Simulation summary

Q: What does HSE06 ΔSCF on r2SCAN geometries give for the (Oᵢ–Ge_Al) defect complex in α-Al₂O₃ [R3̄c] (charge -3, atom: O with 4 Al at 1.88 to 1.92 Å and 4 O at 2.12 to 2.44 Å, part of the defect) (remark: such values missed their lab check)?
A: The O 1s core-level shift (CLS) referenced to the ideal bulk crystal is -2.47 eV.

Task: estimate the HSE06 ΔSCF on r2SCAN geometries result for the (Vac_O–S_O) defect complex in monoclinic HfO₂ (charge 0, on the O site with 3 Hf at 2.04 to 2.14 Å, atom: O with 4 Hf at 2.09 to 2.25 Å, 3.1 Å from the defect) (remark: such values missed their lab check).
Answer: O 1s XPS chemical shift vs. the equivalent site in the defect-free crystal 0.23 eV and O 1s core-level binding energy shift relative to the average over O sites in the perfect crystal 0.49 eV

Q: What does PBEsol ΔSCF on HSE06 geometries give for an O atom (bonded to 3 Al at 1.77 to 1.94 Å; 2.7 Å into the amorphous Al2O3 from the interface) in a stack of Al2O3 on Si(001) (remark: atoms' shifts narrowly missed their lab check; one small model of the interface)?
A: The O 1s core-electron binding energy shift (ΔCEBE), with the a-Al₂O₃ interior average set to zero is -0.41 eV, the initial-state O 1s CLS (vs. a-Al₂O₃ interior average) is -0.24 eV and the O 1s final-state shift vs. the mean BE inside the a-Al₂O₃ layer is -0.17 eV.

Task: estimate the HSE06 ΔSCF result for an O atom (bonded to 1 Al at 1.82 Å and 2 Hf at 2.07 to 2.17 Å; 1.6 Å from the defect's centre; 1.3 Å into the amorphous HfO2 from the interface) at an O vacancy (charge +1; spin moment 1 μB; 1.7 Å into the amorphous HfO2 from the interface) in a stack of a-HfO₂ on a-Al₂O₃ (remark: atoms' shifts narrowly missed their lab check; one small model of the interface; the mean of any spin-split line; includes a wider rearrangement of the stack; the carrier is trapped on other atoms nearby).
Answer: O 1s core-level shift (CLS) referenced to the same atom in the defect-free cell -0.26 eV

Q: What does r2SCAN ΔSCF on HSE06 geometries give for an O atom (bonded to 3 Ga at 1.83 to 1.92 Å; 5.8 Å into the β-Ga2O3 from the interface) in a stack of a-SiO₂/β-Ga₂O₃(2̄01) (remark: atoms' shifts narrowly missed their lab check; one small model of the interface)?
A: The O 1s binding energy shift with respect to the average peak position within the β-Ga₂O₃ is 0.13 eV.

Task: estimate the LAK ΔSCF on r2SCAN geometries result for an O atom (of a hydroxyl; neighbours Zn at 1.98 Å (which has 5 O), In at 2.23 Å (5 O), In at 2.38 Å (6 O); H at 0.973 Å; 0.97 Å from the defect) at interstitial H (charge -1; as a hydroxyl; nearest metals Zn at 2.4 Å, In at 2.6 Å, In at 2.6 Å, In at 3.0 Å and In at 3.0 Å) in amorphous In-Ga-Zn-O (In:Ga:Zn = 4:2:3) (remark: a learned potential made the glass; it may ionize in a larger cell; metals trap two of the electrons, and in HSE06 such forms are almost never as stable as charge +1; includes a lasting rearrangement of the glass; without the cell's charged background, about 0.2 eV higher per unit of positive charge).
Answer: O 1s XPS binding energy shift vs. the mean over O atoms in the defect-free film 1.37 eV

Task: estimate the LAK ΔSCF on r2SCAN geometries result for an O atom (neighbours Ga at 1.84 Å (which has 4 O), Ga at 1.90 Å (4 O), Zn at 2.12 Å (4 O)) in amorphous In-Ga-Zn-O (In:Ga:Zn = 1:3:6) (defect-free, melt-quenched sample 2) (remark: not checked against measurements; a learned potential made the glass).
Answer: O 1s XPS binding energy shift vs. the mean over O atoms in the defect-free film 0.38 eV

Task: estimate the PBEsol ΔSCF on HSE06 geometries result for an O atom (bonded to 4 Y at 2.26 to 2.38 Å; 5.4 Å into the amorphous Y2O3 from the interface) in a stack of a-Y₂O₃ on a-SiO₂ (remark: atoms' shifts narrowly missed their lab check; one small model of the interface).
Answer: O 1s core-electron binding energy shift (ΔCEBE), with the a-Y₂O₃ interior average set to zero 0.06 eV, initial-state O 1s CLS (vs. a-Y₂O₃ interior average) 0.06 eV and O 1s final-state shift vs. the mean BE inside the a-Y₂O₃ layer 0.00 eV

Task: estimate the r2SCAN ΔSCF result for an O atom (neighbours In at 2.12 Å (which has 6 O), In at 2.17 Å (5 O), In at 2.26 Å (6 O), In at 2.27 Å (5 O); 2.76 Å from the defect) at an O vacancy (charge +2; the missing O was bonded to 2 In and 1 Ga; nearest metals In at 2.4 Å, In at 2.5 Å, Ga at 3.0 Å, In at 3.2 Å and Ga at 3.4 Å) in amorphous In-Ga oxide (In:Ga = 3:1) (remark: not checked against measurements; a learned potential made the glass; without the cell's charged background, about 0.2 eV higher per unit of positive charge).
Answer: O 1s XPS binding energy shift vs. the mean over O atoms in the defect-free film 0.26 eV

Q: What does HSE06 ΔSCF on r2SCAN geometries give for an O atom (neighbours Zn at 1.93 Å (which has 3 O), In at 2.07 Å (4 O), In at 2.10 Å (6 O); 2.83 Å from the defect) at an O vacancy holding one H (charge -1; as H on metal; the missing O was bonded to 3 In and 1 Zn; nearest metals In at 1.9 Å, Zn at 2.3 Å, In at 2.3 Å, In at 2.5 Å and In at 3.7 Å) in amorphous In-Ga-Zn-O (In:Ga:Zn = 5:1:3) (remark: not checked against measurements; a learned potential made the glass; it may ionize in a larger cell; metals trap two of the electrons, and in HSE06 such forms are almost never as stable as charge +1; without the cell's charged background, about 0.2 eV higher per unit of positive charge)?
A: The O 1s XPS binding energy shift vs. the mean over O atoms in the defect-free film is -0.78 eV.

Task: estimate the HSE06 ΔSCF on r2SCAN geometries result for an O atom (of a hydroxyl; neighbours Zn at 2.09 Å (which has 4 O), In at 2.32 Å (5 O); H at 0.975 Å; 0.98 Å from the defect) at an O vacancy holding two H (charge +2; as one H on metal and a hydroxyl; the missing O was bonded to 3 In and 1 Zn; nearest metals Zn at 1.9 Å, In at 2.0 Å, In at 2.3 Å, In at 2.9 Å and Zn at 3.7 Å) in amorphous In-Ga-Zn-O (In:Ga:Zn = 1:1:2) (remark: a learned potential made the glass; without the cell's charged background, about 0.2 eV higher per unit of positive charge).
Answer: O 1s XPS binding energy shift vs. the mean over O atoms in the defect-free film 1.30 eV

Q: What does r2SCAN ΔSCF on HSE06 geometries give for an O atom (bonded to 4 Hf at 2.05 to 2.27 Å; 2.6 Å from the defect's centre; 4.4 Å into the amorphous HfO2 from the interface) at an O vacancy (charge 0; 4.2 Å into the amorphous HfO2 from the interface) in a stack of HfO2 on Si(001) (remark: atoms' shifts narrowly missed their lab check; one small model of the interface)?
A: The O 1s core-level shift (CLS) referenced to the same atom in the defect-free cell is -0.01 eV.

Q: What does r2SCAN ΔSCF on HSE06 geometries give for an O atom (bonded to 1 H at 0.96 Å, 1 Ga at 1.95 Å and 1 Zn at 2.06 Å; bonded to the added H; 1.6 Å into the amorphous InGa3Zn2O8 from the interface) at an O vacancy with added 2 H (charge +2; 0.9 Å into the amorphous InGa3Zn2O8 from the interface) in a stack of a-Al₂O₃ on a-InGa₃Zn₂O₈ (remark: atoms' shifts narrowly missed their lab check; one small model of the interface; includes a wider rearrangement of the stack)?
A: The O 1s core-level shift (CLS) referenced to the same atom in the defect-free cell is 1.94 eV.

Task: estimate the r2SCAN ΔSCF on HSE06 geometries result for an O atom (bonded to 3 Al at 1.76 to 1.87 Å; 1.9 Å from the defect's centre; 3.9 Å into the amorphous Al2O3 from the interface at the Ga face (0001) of GaN) at an O vacancy (charge 0; 2.7 Å into the amorphous Al2O3 from the interface at the Ga face (0001) of GaN) in a stack of Al₂O₃/GaN(0001) (remark: atoms' shifts narrowly missed their lab check; one small model of the interface; the glass has partly ordered).
Answer: O 1s core-level shift (CLS) referenced to the same atom in the defect-free cell 0.91 eV

Task: estimate the r2SCAN ΔSCF on HSE06 geometries result for an O atom (bonded to 2 Si at 1.60 to 1.64 Å with an angle of 140°; 3.5 Å from the defect's centre; 0.8 Å into the amorphous SiO2 from the Si/SiO2 interface at the channel's lower face) at a Si dangling bond (backed by three Si) (charge 0; spin moment 1 μB; 0.7 Å into the Si from the Si/SiO2 interface at the channel's lower face) in a stack of Hf₀.₅Zr₀.₅O₂ on SiO₂/Si(001) (remark: atoms' shifts narrowly missed their lab check; one small model of the interface; the mean of any spin-split line).
Answer: O 1s core-level shift (CLS) referenced to the mean binding energy within the a-SiO₂ on the channel's upper side in the absence of the defect -0.80 eV

Task: estimate the PBEsol ΔSCF on HSE06 geometries result for an O atom (bonded to 4 In at 2.13 to 2.23 Å; 7.5 Å into the bixbyite In2O3 from the interface) in a stack of Al₂O₃ (amorphous) on In₂O₃(001) (bixbyite) (remark: atoms' shifts narrowly missed their lab check; one small model of the interface).
Answer: core-level O 1s binding-energy shift (relative to the mean line inside the bixbyite In2O3) 0.00 eV, initial-state part of the O 1s shift (relative to the mean line inside the bixbyite In2O3) 0.00 eV and final-state (screening) part of the O 1s shift (relative to the mean line inside the bixbyite In2O3) 0.00 eV